DFT results

the study of adsorption in BEEF-vdW (on RPBE's structures) predicts that a NdNiRuAs2(112) slab in #129 has a Bayesian error estimate σ for the adsorption energy of oxygen (BEEF-vdW) of 0.25 eV.